r²SCAN+rVV10 gives a vacuum-separated Hf0.5Zr0.5O2 (111) slab containing 5 cation planes and constructed from the nonpolar orthorhombic structure (space group Pbcn) (indexed with a = 4.9 Å, b = 5.7 Å, c = 5.2 Å, alternating Hf/Zr layers, coverage of 2 H2O per 48 Å² surface cell on each side) (remark: not checked against measurements; sensitive to the arrangement of H) an average bond length of 2-fold coordinated O at the surface with the higher vacuum level of 2.00 Å, a mean QTAIM charge of O coordinated by 2 cations at the surface with the higher vacuum level of -1.29 e, an average bond length of 3-fold coordinated O at the surface with the higher vacuum level of 2.12 Å, a mean QTAIM charge of O coordinated by 3 cations at the surface with the higher vacuum level of -1.35 e, a mean bond distance of OH attached to 1 cation on the side with the higher vacuum level of 2.02 Å and a ⟨q_Bader⟩ for OH coordinated by 1 cation on the higher-E_vac surface of -0.67 e.
r²SCAN+rVV10 predicts that a free-standing (101) film of 6 cation layers cut from polar orthorhombic (Pca21) ZrO2 (polar axis c, 1×2 cell, with 1 × (O²⁻ added on the positive face and O²⁻ taken off on the negative face) per 74 Å² cell) (remark: not checked against measurements) has an average bond length of 2-fold coordinated O at the positive polar surface of 2.01 Å, an avg. Bader charge of O (CN = 2, +P surface) of -1.24 e, an average bond length of 3-fold coordinated O at the positive polar surface of 2.15 Å and an avg. Bader charge of O (CN = 3, +P surface) of -1.32 e.
r²SCAN+rVV10 predicts that a vacuum-separated HfO2 (001) slab containing 4 cation layers and constructed from the monoclinic structure (space group P21/c) (no adsorbates) (remark: not checked against measurements) has an average bond length d_avg of surface O coordinated to 2 metal atoms of 2.03 Å, an average Bader charge of 2-fold coordinated surface O of -1.27 e, an average bond length d_avg of surface O coordinated to 3 metal atoms of 2.05 Å, an average Bader charge of 3-fold coordinated surface O of -1.28 e, an average bond length d_avg of surface O coordinated to 4 metal atoms of 2.24 Å and an average Bader charge of 4-fold coordinated surface O of -1.36 e.
r²SCAN+rVV10 predicts that a freestanding anatase (I41/amd) TiO2 (100) slab with 8 cation layers (10 adsorbed H2O per face in a 2×1 cell (72 Å²)) (remark: not checked against measurements) has an average bond length d_avg of surface O coordinated to 2 metal atoms of 1.86 Å, an average Bader charge of 2-fold coordinated surface O of -1.12 e, an average bond length d_avg of surface O coordinated to 3 metal atoms of 1.97 Å, an average Bader charge of 3-fold coordinated surface O of -1.20 e, an average M–OH bond length for surface OH coordinated to 1 cation of 1.90 Å and an average Bader charge of surface OH bonded to 1 cation of -0.61 e.